GGA-PBEsol predicts that a neutral Pt-on-Hf antisite in cubic HfMgPdPt in No. 216 (32-atom cell, μi = μi(pure element)) has a defect formation energy of 1.30 eV.